Simulation summary

Task: estimate the r²SCAN-D4/SMD//B3LYP-D4 result for the aqueous cleavage of the Si-O bond of Si(OSiH3)F2-OSiH3 (a cluster model of SiO2) by H2PO4⁻ (3 further explicit waters, etchant at 1 mol/L, associative path) (remark: this method missed its lab check).
Answer: Gibbs free energy of the reactant complex relative to the separated reactants at 25 °C 21.9 kJ/mol, ΔG of the first intermediate (adduct) vs. separated reactants at 25 °C -0.7 kJ/mol, ΔG(separated reactants → transition state 2) for forming the Si–O bond at 25 °C 29.7 kJ/mol, Gibbs free energy change from the separated reactants to the second intermediate, an adduct, at 25 °C 13.6 kJ/mol, Gibbs free energy of the third intermediate (adduct) relative to the separated reactants at 25 °C 30.4 kJ/mol and free energy of the adduct INT4 relative to the isolated reactants at 25 °C 28.4 kJ/mol

Q: What does LC-ωPBE-D3(BJ)/SMD//B3LYP-D4 give for the aqueous cleavage of the Si-H bond of Si-H at a corner of a ten-atom cage cut from silicon and capped with H, as on a (111) face (a cluster model of silicon) by F⁻ (3 further explicit waters, etchant at 1 mol/L, associative path) (remark: this method missed its lab check)?
A: The Gibbs free energy of the reactant complex relative to the separated reactants at 25 °C is 32.1 kJ/mol, the Gibbs energy of activation Δ‡G for TS1 measured from the isolated reactants (formation of the Si-F bond, 25 °C) is 70.5 kJ/mol, the ΔG of the first intermediate (adduct) vs. separated reactants at 25 °C is 65.8 kJ/mol, the relative free energy of TS2 at 25 °C (Si-H cleavage, separated reactants taken as zero) is 145.4 kJ/mol, the Gibbs energy of the 2nd intermediate with respect to the infinitely separated reactants at 25 °C (bond ruptured, new group attached to the centre) is 144.2 kJ/mol and the ΔG‡ of TS3 (step with 2 H transfers) with respect to the separated reactants at 25 °C is 147.8 kJ/mol.

Q: What does r²SCAN-D4/SMD//B3LYP-D4 give for the aqueous cleavage of the Si-F bond of SiH(SiH3)2-F (a cluster model of silicon after a halogen's etch) by water (helped by HF) (3 further explicit waters, etchant at 1 mol/L, direct path with no adduct) (remark: this method missed its lab check)?
A: The Gibbs free energy of the reactant complex relative to the separated reactants at 25 °C is 28.4 kJ/mol, the Gibbs energy of activation Δ‡G with respect to the separate reactants (Si-O forms as Si-F breaks, transfer of 5 H, T = 25 °C) is 60.3 kJ/mol and the ΔG(separated reactants → product complex) at 25 °C is 38.2 kJ/mol.

Q: What does LC-ωPBE-D3(BJ)/SMD//B3LYP-D4 give for Zn–O cleavage by HCl(aq) in Zn(OH)(H2O)2–OZn(OH)(H2O)2 (In, Ga, Zn or Sn oxide model cluster, e.g. for IGZO or ITO) (explicit solvation by 3 extra waters, 1 molar etchant in preassociated form, bond from metal to entering group formed first) (remark: this method missed its lab check; includes the metal's uptake of water; the metal may hold too few waters; forms with a further bridge, which can be much lower, were left out)?
A: The Gibbs free energy of the reactant complex relative to the separated reactants at 25 °C is -64.0 kJ/mol, the ΔG(TS1) vs. separated reactants (Zn-Cl forms, Zn-O breaks, 25 °C) is -49.6 kJ/mol, the G(intermediate) − G(separated reactants) at 25 °C (bond intact, new non-aqua ligand on the metal) is -89.7 kJ/mol, the Gibbs energy of the second transition state relative to the separated reactants (Zn-O forms and Zn-O breaks, 25 °C) is -42.2 kJ/mol and the ΔG(separated reactants → product complex) at 25 °C is -72.4 kJ/mol.

Task: estimate the ωB97M-V/SMD//B3LYP-D4 result for the aqueous reaction Ga(OH)2(H2O)-OSi(OH)3 + F⁻ (Ga–O cleavage, Ga silicate cluster model) (extra explicit waters: 3, etchant: 1 M, path: new group binds to the metal first) (remark: this method missed its lab check; includes the metal's uptake of water; the metal may hold too few waters; forms with a further bridge, which can be much lower, were left out).
Answer: Gibbs free energy of the reactant complex relative to the separated reactants at 25 °C -9.7 kJ/mol, Gibbs energy of activation Δ‡G for TS1 measured from the isolated reactants (formation of the Ga-F bond, 25 °C) 12.3 kJ/mol, relative Gibbs energy of intermediate 1 (bond intact, new group other than H2O on the metal center, 25 °C, separated reactants = 0) -30.7 kJ/mol, ΔG(TS2, 2 H transfers) vs. separated reactants at 25 °C 24.6 kJ/mol, free energy of intermediate 2, with the bond unbroken and a new non-aqua ligand on the metal centre, relative to the isolated reactants at 25 °C -3.8 kJ/mol and relative Gibbs energy of TS3 (Ga-O scission, 25 °C, separated reactants = 0) -3.3 kJ/mol

Q: What does ωB97M-V/C-PCM//B3LYP-D4 give for the cleavage of the Si–H bond in the SiGe cluster model Si(GeH3)(SiH3)2–H by HF in aqueous solution (microsolvated by 3 extra waters, 1 mol/L etchant, associative route) (remark: this method missed its lab check)?
A: The Gibbs free energy of the reactant complex relative to the separated reactants at 25 °C is 43.2 kJ/mol, the free energy ΔG of the reaction intermediate referenced to infinitely separated reactants (adduct, 25 °C) is 94.9 kJ/mol, the relative Gibbs energy of TS2 (Si-H cleavage and H transfer, 25 °C, separated reactants = 0) is 103.1 kJ/mol and the ΔG(separated reactants → product complex) at 25 °C is -22.8 kJ/mol.

Q: What does LC-ωPBE-D3(BJ)/SMD//B3LYP-D4 give for the Si-N cleavage reaction in silicon nitride wet etching by aqueous NH2O⁻ (model cluster Si(NH2)3-NH2) (microsolvated by 3 extra waters, 1 mol/L etchant, associative route) (remark: this method missed its lab check)?
A: The Gibbs free energy of the reactant complex relative to the separated reactants at 25 °C is 22.1 kJ/mol, the Gibbs energy of activation Δ‡G for TS1 measured from the isolated reactants (formation of the Si-O bond, 25 °C) is 58.3 kJ/mol, the ΔG of the first intermediate (adduct) vs. separated reactants at 25 °C is 44.0 kJ/mol, the ΔG(separated reactants → TS2) at 25 °C (H transfer) is 39.8 kJ/mol, the Gibbs free energy change from the separated reactants to the second intermediate, an adduct, at 25 °C is 19.8 kJ/mol and the relative Gibbs energy of TS3 (Si-N scission, 25 °C, separated reactants = 0) is 36.7 kJ/mol.

Task: estimate the ωB97M-V/C-PCM//B3LYP-D4 result for hydrolysis of the Ge–O bond in the GeO2 cluster model Ge(OH)3-OGeH3 by H2O in aqueous solution (neat H₂O, associative path, 3 added explicit H₂O) (remark: this method missed its lab check).
Answer: Gibbs free energy of the reactant complex relative to the separated reactants at 25 °C 21.1 kJ/mol, ΔG of the first intermediate (adduct) vs. separated reactants at 25 °C 35.4 kJ/mol, Gibbs free energy change from the separated reactants to the second intermediate, an adduct, at 25 °C 70.1 kJ/mol, Gibbs free energy of the third intermediate (adduct) relative to the separated reactants at 25 °C 31.7 kJ/mol, ΔG_TS4 relative to the sum of the isolated reactants (Ge-O scission, T = 25 °C) 43.0 kJ/mol and ΔG(separated reactants → product complex) at 25 °C 21.5 kJ/mol

Q: What does PBE0-D3(BJ)/SMD//B3LYP-D4 give for the splitting of the Si–N linkage of Si(OSiH3)2(OH)-NHSiH3 (a molecular model of silicon oxynitride) by the OH⁻ anion in aqueous media (microsolvated by 3 extra waters, 1 mol/L etchant, associative route) (remark: this method missed its lab check)?
A: The Gibbs free energy of the reactant complex relative to the separated reactants at 25 °C is -8.5 kJ/mol, the Gibbs free energy difference ΔG at 25 °C of transition state 1 (Si-O formation accompanied by H transfer) with respect to the sum of the isolated reactants is 42.1 kJ/mol, the ΔG of the first intermediate (adduct) vs. separated reactants at 25 °C is 6.3 kJ/mol, the ΔG(separated reactants → TS2) at 25 °C (H transfer) is 38.9 kJ/mol, the Gibbs free energy change from the separated reactants to the second intermediate, an adduct, at 25 °C is 33.9 kJ/mol and the ΔG(separated reactants → product complex) at 25 °C is -43.3 kJ/mol.

Q: What does r²SCAN-D4/SMD//B3LYP-D4 give for the aqueous oxidation of the Si-H bond of SiH(SiH3)2-H (a cluster model of silicon) by H2O2 with HF (3 further explicit waters, etchant at 1 mol/L, its parts already together, one-step oxidation) (remark: this method missed its lab check)?
A: The Gibbs free energy of the reactant complex relative to the separated reactants at 25 °C is 28.4 kJ/mol, the Gibbs free energy of activation relative to the separated reactants at 25 °C (Si–O and H–O forming, Si–H and O–O breaking, 2 H transferred) is 98.0 kJ/mol and the ΔG(separated reactants → product complex) at 25 °C is -386.7 kJ/mol.

Q: What does LC-ωPBE-D3(BJ)/SMD//B3LYP-D4 give for In-O bond breaking by Cl⁻(aq) in In2O3 modeled as an In(OH)2(H2O)-OIn(OH)2(H2O) cluster (extra explicit waters: 3, etchant: 1 M, path: new group binds to the metal first) (remark: this method missed its lab check; includes the metal's uptake of water; the metal may hold too few waters; forms with a further bridge, which can be much lower, were left out)?
A: The Gibbs free energy of the reactant complex relative to the separated reactants at 25 °C is -24.5 kJ/mol, the Gibbs energy of activation Δ‡G for TS1 measured from the isolated reactants (formation of the In-Cl bond, 25 °C) is -13.2 kJ/mol, the G(intermediate) − G(separated reactants) at 25 °C (bond intact, new non-aqua ligand on the metal) is -43.7 kJ/mol, the relative free energy of TS2 at 25 °C (In-O cleavage, separated reactants taken as zero) is -3.1 kJ/mol and the ΔG(separated reactants → product complex) at 25 °C is -12.8 kJ/mol.

Q: What does LC-ωPBE-D3(BJ)/SMD//B3LYP-D4 give for the breaking of the silicon–oxygen bond of Si(OH)3–OB(OH)2, a molecular model of borosilicate glass, by HF together with the H3O⁺ ion in water (1 M pre-complexed etchant, +3 explicit H2O, associative route) (remark: this method missed its lab check)?
A: The Gibbs free energy of the reactant complex relative to the separated reactants at 25 °C is 24.3 kJ/mol, the ΔG‡(TS1) relative to separated reactants (Si–F formation + 2 H transfers, 25 °C) is 62.0 kJ/mol, the free energy ΔG of the reaction intermediate referenced to infinitely separated reactants (adduct, 25 °C) is 28.9 kJ/mol, the free energy of the second transition state (Si–O bond breaking and 2 hydrogen transfers) with respect to the isolated reactants at 25 °C is 44.6 kJ/mol and the ΔG(separated reactants → product complex) at 25 °C is 12.5 kJ/mol.

Task: estimate the ωB97M-V/SMD//B3LYP-D4 result for the H2SO5-induced oxidation in water of the Si–Ge linkage in a SiH2(GeH3)–GeH3 cluster representing SiGe (concerted oxidation pathway, 3 extra explicit waters, 1 mol L⁻¹ pre-associated etchant) (remark: this method missed its lab check).
Answer: Gibbs free energy of the reactant complex relative to the separated reactants at 25 °C 31.3 kJ/mol, Gibbs energy of the transition state relative to the separated reactants (Si-O forms, Ge-O forms, Si-Ge breaks, O-O breaks and 2 H transfers, 25 °C) 136.8 kJ/mol and ΔG(separated reactants → product complex) at 25 °C -419.9 kJ/mol

Q: What does PBE0-D3(BJ)/SMD//B3LYP-D4 give for the HF-induced splitting of the Si–N bond in a water-solvated silicon nitride cluster (Si(NH2)(OH)2-NHSiH3) (microsolvated by 3 extra waters, 1 mol/L etchant, associative route) (remark: this method missed its lab check)?
A: The Gibbs free energy of the reactant complex relative to the separated reactants at 25 °C is -7.7 kJ/mol, the Gibbs energy of activation Δ‡G for TS1 measured from the isolated reactants (formation of the Si-F bond, 25 °C) is 20.6 kJ/mol, the ΔG of the first intermediate (adduct) vs. separated reactants at 25 °C is -42.0 kJ/mol, the Gibbs free energy change from the separated reactants to the second intermediate, an adduct, at 25 °C is 10.2 kJ/mol, the Gibbs free energy of the third intermediate (adduct) relative to the separated reactants at 25 °C is -7.3 kJ/mol and the ΔG_TS4 relative to the sum of the isolated reactants (Si-N scission, T = 25 °C) is 1.9 kJ/mol.

Task: estimate the r²SCAN-D4/SMD//B3LYP-D4 result for the reaction of HF with SiF3–OSi(OH)2F (model compound for SiO2) that cleaves the Si–O linkage in aqueous solution (microsolvated by 3 extra waters, 1 mol/L etchant, associative route) (remark: this method missed its lab check).
Answer: Gibbs free energy of the reactant complex relative to the separated reactants at 25 °C 9.3 kJ/mol, Gibbs free energy difference ΔG at 25 °C of transition state 1 (Si-F formation accompanied by H transfer) with respect to the sum of the isolated reactants 15.4 kJ/mol, ΔG of the first intermediate (adduct) vs. separated reactants at 25 °C -12.1 kJ/mol, Gibbs free energy ΔG at 25 °C of the second transition state, in which the Si–O bond forms and hydrogen is transferred, referenced to infinitely separated reactants 4.7 kJ/mol, Gibbs free energy change from the separated reactants to the second intermediate, an adduct, at 25 °C -1.7 kJ/mol and Gibbs free energy of the third intermediate (adduct) relative to the separated reactants at 25 °C -6.9 kJ/mol

Task: estimate the ωB97M-V/SMD//B3LYP-D4 result for Sn-O bond breaking by OH⁻(aq) in SnO2 modeled as a Sn(OH)3-OSn(OH)3 cluster (microsolvated by 2 additional H2O, c(etchant) = 1 mol/L, bond hydrolysis) (remark: this method missed its lab check; includes the metal's uptake of water; the metal may hold too few waters; forms with a further bridge, which can be much lower, were left out).
Answer: Gibbs free energy of the reactant complex relative to the separated reactants at 25 °C -140.8 kJ/mol, activation free energy ΔG‡ for breaking the Sn-O bond at 25 °C (referenced to infinitely separated reactants) -92.7 kJ/mol and ΔG(separated reactants → product complex) at 25 °C -102.3 kJ/mol

Q: What does ωB97M-V/C-PCM//B3LYP-D4 give for the reaction of HF with In(OH)2(H2O)–OIn(OH)2(H2O) (model compound for In2O3) that cleaves the In–O linkage in aqueous solution (extra explicit waters: 3, etchant: 1 M, path: new group binds to the metal first) (remark: this method missed its lab check; includes the metal's uptake of water; the metal may hold too few waters; forms with a further bridge, which can be much lower, were left out)?
A: The Gibbs free energy of the reactant complex relative to the separated reactants at 25 °C is -75.0 kJ/mol, the Gibbs energy of activation Δ‡G for TS1 measured from the isolated reactants (formation of the In-F bond, 25 °C) is -39.9 kJ/mol, the G(intermediate) − G(separated reactants) at 25 °C (bond intact, new non-aqua ligand on the metal) is -113.1 kJ/mol, the relative free energy of TS2 at 25 °C (In-O cleavage, separated reactants taken as zero) is -42.8 kJ/mol and the ΔG(separated reactants → product complex) at 25 °C is -42.8 kJ/mol.

Task: estimate the r²SCAN-D4/SMD//B3LYP-D4 result for Si–O bond cleavage in the silicon oxynitride cluster model Si(NHSiH3)(OSiH3)(OH)-OSiH3 by H3PO4 in aqueous solution (microsolvated by 3 extra waters, 1 mol/L etchant, associative route) (remark: this method missed its lab check).
Answer: Gibbs free energy of the reactant complex relative to the separated reactants at 25 °C 26.1 kJ/mol, ΔG of the first intermediate (adduct) vs. separated reactants at 25 °C -0.4 kJ/mol, Gibbs free energy change from the separated reactants to the second intermediate, an adduct, at 25 °C 52.6 kJ/mol, relative Gibbs energy of TS3 (Si-O scission, 25 °C, separated reactants = 0) 61.9 kJ/mol and ΔG(separated reactants → product complex) at 25 °C 20.2 kJ/mol

Task: estimate the r²SCAN-D4/SMD//B3LYP-D4 result for the aqueous cleavage of the Hf-O bond of Hf(OH)3-OZr(OH)3 (a cluster model of doped or mixed HfO2) by water (hydrolytic cleavage in neat water with 3 additional explicit waters) (remark: this method missed its lab check; includes the metal's uptake of water; the metal may hold too few waters; forms with a further bridge, which can be much lower, were left out).
Answer: Gibbs free energy of the reactant complex relative to the separated reactants at 25 °C -73.4 kJ/mol, activation free energy ΔG‡ for breaking the Hf-O bond at 25 °C (referenced to infinitely separated reactants) -23.8 kJ/mol and ΔG(separated reactants → product complex) at 25 °C -29.7 kJ/mol

Task: estimate the r²SCAN-D4/SMD//B3LYP-D4 result for the wet-etch reaction in which aqueous HF2⁻ breaks the Ge-Ge bond of germanium modeled as a Ge(GeH3)3-GeH3 cluster (3 more waters included explicitly, 1 mol dm⁻³ etchant, proceeds directly with no adduct) (remark: this method missed its lab check).
Answer: Gibbs free energy of the reactant complex relative to the separated reactants at 25 °C 28.9 kJ/mol, relative free energy of the post-cleavage intermediate carrying a new group on its center (25 °C, sum of isolated reactants set to zero) 155.6 kJ/mol, ΔG(TS2, 2 H transfers) vs. separated reactants at 25 °C 163.8 kJ/mol and ΔG(separated reactants → product complex) at 25 °C 53.3 kJ/mol

Task: estimate the DLPNO-CCSD(T)/CBS//B3LYP-D4 plus ωB97M-V/SMD solvation result for the aqueous cleavage of the Si-C bond of Si(OH)2F-CH2SiH3 (a cluster model of SiC or SiCO) by F⁻ (3 further explicit waters, etchant at 1 mol/L, associative path) (remark: this method missed its lab check).
Answer: Gibbs free energy of the reactant complex relative to the separated reactants at 25 °C 20.0 kJ/mol, Gibbs energy of activation Δ‡G for TS1 measured from the isolated reactants (formation of the Si-F bond, 25 °C) 39.9 kJ/mol, free energy ΔG of the reaction intermediate referenced to infinitely separated reactants (adduct, 25 °C) 17.9 kJ/mol, free energy of the second transition state (Si–C bond breaking and hydrogen transfer) relative to the isolated reactants at 25 °C 144.7 kJ/mol and ΔG(separated reactants → product complex) at 25 °C -78.1 kJ/mol

Task: estimate the DLPNO-CCSD(T)/CBS//B3LYP-D4 plus ωB97M-V/SMD solvation result for the oxidation of the Si–H bond in the silicon cluster model Si(SiH3)F2–H by HO2⁻ in aqueous solution (microsolvated by 3 additional H2O, c(etchant) = 1 mol/L, oxidation in multiple steps) (remark: this method missed its lab check).
Answer: Gibbs free energy of the reactant complex relative to the separated reactants at 25 °C 25.0 kJ/mol, free energy ΔG of the reaction intermediate referenced to infinitely separated reactants (adduct, 25 °C) -46.0 kJ/mol, free energy of the second transition state (H–O bond forming, Si–H and O–O bonds breaking, hydrogen transfer) with respect to the isolated reactants at 25 °C 6.5 kJ/mol and ΔG(separated reactants → product complex) at 25 °C -508.5 kJ/mol

Q: What does ωB97M-V/C-PCM//B3LYP-D4 give for Si-Si bond cleavage in SiHF2-SiH3 (a cluster model of silicon) by HF in aqueous solution (microsolvated by 3 extra waters, 1 mol/L etchant, associative route) (remark: this method missed its lab check)?
A: The Gibbs free energy of the reactant complex relative to the separated reactants at 25 °C is 21.3 kJ/mol, the ΔG‡(TS1) relative to separated reactants (Si–F formation + 2 H transfers, 25 °C) is 34.9 kJ/mol, the free energy ΔG of the reaction intermediate referenced to infinitely separated reactants (adduct, 25 °C) is 24.5 kJ/mol, the Gibbs free energy of TS2 (Si–Si cleavage and H transfer) relative to the separated reactants at 25 °C is 88.5 kJ/mol and the ΔG(separated reactants → product complex) at 25 °C is -88.9 kJ/mol.

Task: estimate the ωB97M-V/SMD//B3LYP-D4 result for In-O bond breaking by H2O, with assistance from NH3, in the water-solvated In(OH)2(H2O)-OIn(OH)2(H2O) cluster model of In2O3 (microsolvated by 3 additional H2O, c(etchant) = 1 mol/L, bond hydrolysis) (remark: this method missed its lab check; includes the metal's uptake of water; the metal may hold too few waters; forms with a further bridge, which can be much lower, were left out).
Answer: Gibbs free energy of the reactant complex relative to the separated reactants at 25 °C -42.8 kJ/mol, activation free energy ΔG‡ for breaking the In-O bond at 25 °C (referenced to infinitely separated reactants) -4.9 kJ/mol and ΔG(separated reactants → product complex) at 25 °C -12.2 kJ/mol

Task: estimate the r²SCAN-D4/SMD//B3LYP-D4 result for the aqueous oxidation of the Si-H bond of Si(GeH3)(SiH3)(OH)-H (a cluster model of SiGe) by HO2⁻ (3 further explicit waters, etchant at 1 mol/L, multistep oxidation) (remark: this method missed its lab check).
Answer: Gibbs free energy of the reactant complex relative to the separated reactants at 25 °C -17.9 kJ/mol, Gibbs energy of activation Δ‡G for TS1 measured from the isolated reactants (formation of the Si-O bond, 25 °C) 16.0 kJ/mol, free energy ΔG of the reaction intermediate referenced to infinitely separated reactants (adduct, 25 °C) -10.1 kJ/mol, free energy of the second transition state (H–O bond forming, Si–H and O–O bonds breaking, hydrogen transfer) with respect to the isolated reactants at 25 °C 5.6 kJ/mol and ΔG(separated reactants → product complex) at 25 °C -447.7 kJ/mol

Task: estimate the PBE0-D3(BJ)/SMD//B3LYP-D4 result for the SiF3-OB(OH)2 + H3O⁺ acid hydrolysis reaction in water (Si-O cleavage, borosilicate glass cluster model) (microsolvated by 3 extra waters, 1 mol/L etchant, associative route) (remark: this method missed its lab check; probably too high, as the hydronium must stay beside the bond).
Answer: Gibbs free energy of the reactant complex relative to the separated reactants at 25 °C 33.9 kJ/mol, ΔG of the first intermediate (adduct) vs. separated reactants at 25 °C 41.1 kJ/mol, ΔG(separated reactants → transition state 2) for forming the Si–O bond at 25 °C 71.6 kJ/mol, Gibbs free energy change from the separated reactants to the second intermediate, an adduct, at 25 °C 58.5 kJ/mol, Gibbs free energy of the third intermediate (adduct) relative to the separated reactants at 25 °C 57.4 kJ/mol and ΔG(TS4) vs. separated reactants (Si-O breaks, H transfer, 25 °C) 66.3 kJ/mol

Task: estimate the DLPNO-CCSD(T)/CBS//B3LYP-D4 plus ωB97M-V/SMD solvation result for the aqueous oxidation of the Si-P bond of SiH2(OH)-PH2 (a cluster model of phosphorus-doped silicon) by HO2⁻ (3 further explicit waters, etchant at 1 mol/L, multistep oxidation) (remark: this method missed its lab check).
Answer: Gibbs free energy of the reactant complex relative to the separated reactants at 25 °C -16.6 kJ/mol, Gibbs energy of activation Δ‡G for TS1 measured from the isolated reactants (formation of the Si-O bond, 25 °C) 23.5 kJ/mol, free energy ΔG of the reaction intermediate referenced to infinitely separated reactants (adduct, 25 °C) -4.2 kJ/mol, Gibbs free energy of TS2 (P–O bond formation, Si–P and O–O bond cleavage, H transfer) relative to the separated reactants at 25 °C 15.5 kJ/mol and ΔG(separated reactants → product complex) at 25 °C -422.0 kJ/mol

Q: What does LC-ωPBE-D3(BJ)/SMD//B3LYP-D4 give for Zn–O cleavage by HBr(aq) in Zn(OH)(H2O)2–OZn(OH)(H2O)2 (In, Ga, Zn or Sn oxide model cluster, e.g. for IGZO or ITO) (explicit solvation by 3 extra waters, 1 molar etchant in preassociated form, bond from metal to entering group formed first) (remark: this method missed its lab check; includes the metal's uptake of water; the metal may hold too few waters; forms with a further bridge, which can be much lower, were left out)?
A: The Gibbs free energy of the reactant complex relative to the separated reactants at 25 °C is -60.9 kJ/mol, the ΔG(TS1) vs. separated reactants (Zn-Br forms, Zn-O breaks, 25 °C) is -42.8 kJ/mol, the G(intermediate) − G(separated reactants) at 25 °C (bond intact, new non-aqua ligand on the metal) is -87.8 kJ/mol, the Gibbs energy of the second transition state relative to the separated reactants (Zn-O forms and Zn-O breaks, 25 °C) is -47.6 kJ/mol and the ΔG(separated reactants → product complex) at 25 °C is -75.5 kJ/mol.

Q: What does DLPNO-CCSD(T)/CBS//B3LYP-D4 plus ωB97M-V/SMD solvation give for aqueous acid attack by H3O⁺ on cluster-modeled SiBN (Si(NH2)3-NHBH2) with hydrolytic Si-N bond rupture (microsolvated by 3 extra waters, 1 mol/L etchant, associative route) (remark: this method missed its lab check)?
A: The Gibbs free energy of the reactant complex relative to the separated reactants at 25 °C is -17.4 kJ/mol, the Gibbs energy of activation Δ‡G for TS1 measured from the isolated reactants (formation of the Si-O bond, 25 °C) is 2.9 kJ/mol, the ΔG of the first intermediate (adduct) vs. separated reactants at 25 °C is -25.3 kJ/mol, the ΔG(TS2, 3 H transfers) vs. separated reactants at 25 °C is 4.7 kJ/mol, the Gibbs free energy change from the separated reactants to the second intermediate, an adduct, at 25 °C is -80.7 kJ/mol and the G(TS3) − G(separated reactants) at 25 °C for forming the Si–O bond with 2 H transfers is -10.4 kJ/mol.

Q: What does ωB97M-V/SMD//B3LYP-D4 give for the cleavage of the B–O bond in the borosilicate glass model cluster BF2-OSi(OH)3 by aqueous H3PO4 (microsolvated by 3 extra waters, 1 mol/L etchant, associative route) (remark: this method missed its lab check)?
A: The Gibbs free energy of the reactant complex relative to the separated reactants at 25 °C is 10.9 kJ/mol, the ΔG of the first intermediate (adduct) vs. separated reactants at 25 °C is -32.9 kJ/mol, the Gibbs free energy change from the separated reactants to the second intermediate, an adduct, at 25 °C is -13.4 kJ/mol and the ΔG(separated reactants → product complex) at 25 °C is -22.3 kJ/mol.

Task: estimate the ωB97M-V/SMD//B3LYP-D4 result for Ge-Sn bond breaking by OH⁻(aq) in GeSn modeled as a Ge(OH)3-SnH3 cluster (microsolvated by 3 extra waters, 1 mol/L etchant, associative route) (remark: this method missed its lab check).
Answer: Gibbs free energy of the reactant complex relative to the separated reactants at 25 °C 11.1 kJ/mol, Gibbs energy of activation Δ‡G for TS1 measured from the isolated reactants (formation of the Ge-O bond, 25 °C) 32.0 kJ/mol, ΔG of the first intermediate (adduct) vs. separated reactants at 25 °C 14.6 kJ/mol, relative free energy of TS2 at 25 °C (Ge-Sn cleavage, separated reactants taken as zero) 49.3 kJ/mol, Gibbs energy of the 2nd intermediate with respect to the infinitely separated reactants at 25 °C (bond ruptured, new group attached to the centre) 32.5 kJ/mol and Gibbs free energy of TS3 (H transfer) relative to the separated reactants at 25 °C 75.5 kJ/mol

Q: What does PBE0-D3(BJ)/SMD//B3LYP-D4 give for the aqueous cleavage of the Si-O bond of SiF2-O in the ring SiF2O(SiH2O)2 (a cluster model of strained SiO2) by F⁻ (microsolvated by 3 extra waters, 1 mol/L etchant, associative route) (remark: this method missed its lab check)?
A: The Gibbs free energy of the reactant complex relative to the separated reactants at 25 °C is 19.9 kJ/mol, the ΔG of the first intermediate (adduct) vs. separated reactants at 25 °C is 1.8 kJ/mol, the ΔG(separated reactants → transition state 2) for forming the Si–O bond at 25 °C is 16.3 kJ/mol, the Gibbs free energy change from the separated reactants to the second intermediate, an adduct, at 25 °C is 3.1 kJ/mol, the TS3 free energy relative to infinitely separated reactants (Si–O scission with 3 H transfers, T = 25 °C) is 33.2 kJ/mol and the ΔG(separated reactants → product complex) at 25 °C is -21.7 kJ/mol.